Calculations on a C atom (bonded to H, 2 C and Ru; one of 2 alike) of intact adsorbed RuCp2 on bare Mo(110) surface (coverage 0.89 per nm²) with PBEsol ΔSCF on r2SCAN+rVV10 geometries (remark: not checked against measurements; partly dissociated, with a bond stretched by over 18%) yield a vacuum-referenced C 1s binding-energy shift (work function of the adsorbate-free surface added) vs. C bonded to H, 2 C and Ru in gas-phase bis(cyclopentadienyl)ruthenium of -1.19 eV.

Calculations on a free pair of neutral calcium and hafnium atoms (lowest electronic state found, relative to the separate atoms) with scalar-relativistic PBE0 (remark: not checked against measurements; lacks spin-orbit coupling, which matters here) yield an E_int at R = 1 Å of 141.4 eV, an E_int at R = 1.1 Å of 92.14 eV, an E_int at R = 1.2 Å of 60.80 eV, an E_int at R = 1.3 Å of 40.63 eV, an E_int at R = 1.4 Å of 27.30 eV and an E_int at R = 1.5 Å of 18.38 eV.

Calculations on an In atom (bonded to 5 O; to 6 O without the defect; 2.30 Å from the defect) at an O vacancy (charge +2; the missing O was bonded to 1 In and 2 Ga; nearest metals In at 2.3 Å, Ga at 2.5 Å, Zn at 2.9 Å, Ga at 3.1 Å and Ga at 3.5 Å) in amorphous InGaZnO4 of low density (5.53 g/cm³) with r2SCAN (remark: such values missed their lab check, which had only other elements; a learned potential made the glass) yield a QCC C_Q for In-115 of 242 MHz and an electric field gradient asymmetry parameter of 0.36.

With DD-PBE0 on HSE06 geometries, we obtain for a copper-on-zirconium substitution in monoclinic zirconia (charge -2, spin 1/2, about C1 symmetry, nucleus: O with 4 Zr at 2.14 to 2.26 Å, 4.41 Å from the atom with the most spin) an isotropic hyperfine parameter a for ¹⁷O of -1.97 MHz, an A_dip(¹⁷O) (A∥ = A_iso + 2A_dip) of -0.88 MHz, an electric quadrupole interaction constant eQV_zz/h of O-17 of -0.81 MHz and a net unpaired spin inside the atomic Voronoi polyhedron of 0.005 electrons.

Calculations on a 5-atom Rh cluster on monolayer MoSe2 (lowest heaped or upright form) with r2SCAN+rVV10 yield a shortest Rh-Rh distance in the cluster of 2.39 Å, a closest contact with a surface Se atom of 2.28 Å, a Bader charge transfer from the cluster to the support (positive when the cluster loses electrons) of 0.14 e, a total Hirshfeld spin moment of the cluster of 0.9 Bohr magnetons and an energy to detach the cluster from the support with its shape held frozen (positive if bound) of 5.40 eV.

Calculations on O interstitial near the amorphous HfO2/amorphous SiO2 interface (2.2 Å into the amorphous SiO2 from interface 2, bonded to 1 O + 1 Si at charge 0, bonded to 1 Hf + 1 Si at charge -2, Fermi level at the VBM of amorphous HfO2, against O2 molecules) with r2SCAN (remark: one site in one model; includes a wider rearrangement of the stack; not converged with the cell's size; not checked against measurements) yield a ΔHf (q = -2) of 2.15 eV.

With LC-ωPBE-D3(BJ)/SMD//B3LYP-D4, we obtain for the cleavage of the silicon–chlorine bond by aqueous F⁻ on a halogen-etched silicon surface modeled as a Si(SiH3)3–Cl cluster (1 further explicit water, etchant at 1 mol/L, associative path) (remark: this method missed its lab check; with so few waters the separated reactants lie too high, so the etchant seems too reactive) a G_rel of the reactant complex (RC) at 25 °C, with the infinitely separated reactants set to zero of 26.7 kJ mol⁻¹, a Gibbs free energy of the intermediate (adduct) relative to the separated reactants at 25 °C of -52.0 kJ mol⁻¹ and a ΔG(separated reactants → product complex) at 25 °C of -58.1 kJ mol⁻¹.

Calculations on gaseous W(CO)5(OH2) (name: aquapentacarbonyltungsten) with binary-encounter-Bethe (BEB) theory on Hartree-Fock orbitals with an ωB97M-V threshold (remark: not checked against measurements; its ionization threshold is unsure; Hartree-Fock's electronic state may differ from DFT's) yield an electron-impact ionisation rate coefficient for Maxwellian electrons at kT = 2 eV of 1.4e-15 m³/s, an electron-impact ionisation rate coefficient for Maxwellian electrons at kT = 3 eV of 7.1e-15 m³/s, an electron-impact ionisation rate coefficient for Maxwellian electrons at kT = 5 eV of 3.2e-14 m³/s and an electron-impact ionisation rate coefficient for Maxwellian electrons at kT = 10 eV of 1.4e-13 m³/s.

With scalar-relativistic PBE0, we obtain for an isolated pair of neutral O and Ta atoms (lowest electronic state found, classical scattering by the repulsive part of the potential, by centre-of-mass energy) (remark: not checked against measurements) a cross section for momentum transfer at an energy of 100 eV of 2.70 Å², a cross section for momentum transfer at an energy of 300 eV of 1.71 Å², a cross section for momentum transfer at an energy of 1000 eV of 0.908 Å² and a cross section for momentum transfer at an energy of 3000 eV of 0.442 Å².

With r2SCAN on r2SCAN+rVV10 geometries, we obtain for an I atom (in I3Si; bonded to Si, and to Al of the surface; one of 2 alike) of reacted SiI4 (split into I3Si (on Al and O) and I (on Al)) on bare α-Al2O3(0001) (coverage 0.73 per nm²) (remark: other products may be lower) an atoms-in-molecules (AIM) charge on I in the ground state of -0.51 e, a Bader atomic charge q(I) in the core-hole final state, hole charge counted of 0.07 e, an extra electrons in the adsorbate's Bader volumes with the core hole relative to the ground state (overestimate of charge transfer) of 0.18 and a difference between the highest and lowest initial-state I 3d5/2 shifts of like atoms of 0.08 eV.

Calculations on a zinc-on-gallium substitution in zinc-blende gallium arsenide (F-43m) (charge -1, no free-carrier scattering, 1e20 defects/cm³) with HSE06 (partly with r2SCAN force constants) + T-matrix and Boltzmann transport (remark: the same calculation in r2SCAN missed its lab check on dopants that give free carriers; the defect's scattering is probably a little low; the change in the bonds probably reaches beyond the atoms calculated) yield a κL (300 K, boundary MFP 20 nm) of 6.81 W/m·K, a κL (300 K, boundary MFP 100 nm) of 15.2 W/m·K and a κL (300 K, boundary MFP 1000 nm) of 29.1 W/m·K.

Calculations on a free pair of neutral palladium and lanthanum atoms (lowest electronic state found, head-on collision, by centre-of-mass energy) with scalar-relativistic Hartree-Fock (remark: not checked against measurements) yield a distance of closest approach at 1000 eV of 0.725 Å and a distance of closest approach at 3000 eV of 0.525 Å.

Calculations on a free pair of neutral beryllium and fluorine atoms (lowest electronic state found, head-on collision, by centre-of-mass energy) with scalar-relativistic Hartree-Fock (remark: not checked against measurements) yield a distance of closest approach at 1000 eV of 0.1895 Å and a distance of closest approach at 3000 eV of 0.0984 Å.

With ωB97X-D3(BJ), we obtain for the transition state of the gas-phase reaction Mo(CO)5 + Si(OH)2(OSiH3)2 → MoH(OSi(OH)(OSiH3)2)(CO)5 (singlet path; second reactant: a molecular model of a geminal silanol; surface modeled: silica) a distance between the H and O atoms of the bond being broken of 1.50 Å, a Mayer bond order of the scissile hydrogen–oxygen bond of 0.19, a length of the forming Mo–H bond of 1.72 Å, a Mayer bond index for the forming Mo-H bond of 0.49, a length of the forming Mo–O bond of 2.21 Å and a Mayer bond index for the forming Mo-O bond of 0.39.

Calculations on the etch step (*O)3SiF + Cl(g) → (*O)2SiClF + *O• (Cl• breaking the Si-O back bond, from the Si side) on α-cristobalite SiO2(101) slab terminated with F at an areal density of 4.9 nm⁻² (1.63 nm² cell) with transition-state theory on r2SCAN+rVV10 (remark: this method missed its lab check on barriers; a lower path may exist; semilocal DFT tends to lower or remove radicals' barriers) yield a common logarithm of the rate coefficient in s⁻¹ for crossing the barrier from the adsorbed state at 25 °C of -10.3 and a common logarithm of the rate coefficient in s⁻¹ for crossing the barrier from the adsorbed state at 250 °C of -0.5.

Calculations on Sr10Al4Si6O (Immm) (r2SCAN structure, axes a < b < c) with PBEsol + Boltzmann transport with a constant mean free path (remark: the same calculation in r2SCAN missed its lab check; the mean Hall coefficient's sign depends on the scattering that is assumed; so anisotropic that a polycrystal's value can lie far from the mean) yield a 295 K ordinary Hall coeff. (low field, B along a, − for electrons, + for holes) of 123 ×10⁻¹⁰ m³/C, an ordinary RH (B ∥ b, B → 0, 295 K) of -1.59 ×10⁻¹⁰ m³/C, an ordinary Hall resistivity per unit field ρH/B at 295 K for weak B along c (negative for electron-like conduction) of -11.2 ×10⁻¹⁰ m³/C and an ordinary Hall effect (OHE) coefficient averaged over orientations at 295 K (weak field, negative for electrons) of 36.8 ×10⁻¹⁰ m³/C.

Calculations on randomly placed interstitial C atoms in NiSi2 (Fm-3m) (12.1 per 100 lattice sites) with PBEsol (remark: the lattice partly rebuilt itself on relaxing; a cell changed shape, which a film might not allow) yield a root-mean-square displacement of atoms from their ideal lattice positions of 0.54 Å, a largest principal strain against the perfect crystal at equal volume (in any cell, uncertain by up to 2 points) of 4.8 %, a mean number of silicon neighbours around an interstitial of 3.2 and a mean number of nickel neighbours around an interstitial of 1.2.

Calculations on a nitrogen-on-oxygen substitution neighboring a nitrogen-on-oxygen substitution in monoclinic hafnium oxide (P21/c) (charge +4, at a 3-fold site of O, C1 symmetry, local vibrational mode: the only one, mainly a stretch of N-N) with r2SCAN (remark: its lab check passed, but had no case like this) yield a vibrational frequency in the harmonic approximation of 2235 cm^-1 and a harmonic frequency with ¹⁵N substituted for ¹⁴N at both N atoms of the defect of 2159 cm^-1.

With HSE06 ΔSCF on r2SCAN geometries, we obtain for Si on B's site next to interstitial H in BN (F-43m) (charge 0, atom: N with 3 B at 1.52 to 1.60 Å and 1 Si at 1.71 Å, 1.7 Å from the defect) (remark: such values missed their lab check) a N 1s BE shift vs. pristine crystal of -0.27 eV.

With r2SCAN, we obtain for Si3N4 (silicon nitride) (P63/m) (β-Si3N4-type structure, in compression along [10-10], other stresses relaxed) a transverse strain perpendicular to the loading direction and to [0001] at 12% compressive strain of 4.7 %, a transverse strain perpendicular to the loading direction and to [0001] at 13% compressive strain of 4.8 % and a transverse strain perpendicular to the loading direction and to [0001] at 14% compressive strain of 5.0 %.

Calculations on Ge on Cu's site at the coherent twin boundary on (111) in Cu (Fm-3m) with r2SCAN (remark: this method missed its lab check) yield a Δγ per 1% of sites (dilute random solution estimate) of -4.7 mJ/m².

Calculations on the reaction Cl* + H* → HCl(g) (recombinative desorption) at the two atoms of one dimer (Si-Cl and Si-H) on otherwise H-saturated Si(001)-2×1 with in-plane strain ε∥ = −1.5% (2.29 nm² cell) with r2SCAN+rVV10 (remark: not checked against measurements) yield a ΔE to the non-interacting products (reaction energy) of 3.07 eV, a reaction energy to the adsorbed products, before desorption of 2.80 eV and a desorption energy of the gaseous product of 0.27 eV.

With r2SCAN, we obtain for SiC (P63mc) (4H polytype, in biaxial tension in (10-10), equal strains in the plane, free along its normal) (remark: past the first instability in r2SCAN) an interatomic distance of the most elongated Si-C neighbor pair at 16% applied biaxial strain of 2.250 Å, an interatomic distance of the most elongated Si-C neighbor pair at 18% applied biaxial strain of 2.329 Å, an interatomic distance of the most elongated Si-C neighbor pair at 20% applied biaxial strain of 2.397 Å, an interatomic distance of the most elongated Si-C neighbor pair at 22% applied biaxial strain of 2.487 Å and an interatomic distance of the most elongated Si-C neighbor pair at 24% applied biaxial strain of 2.606 Å.

With LDA, we obtain for a rutile TiO2 supercell (8 formula units) with 6 Hf substituting for Ti (one quasi-random cell, stress-free, space group Cm, the ideal rutile cell's axes a ≤ b) (remark: not checked against measurements; undoped rutile TiO2 comes out much too soft; includes local shifts around the defects) a mean polar off-centring of titanium along the a axis of 0.078 Å, a b component of the average Ti polar displacement of 0.078 Å and a mean Ti polar displacement along the c axis of 0.004 Å.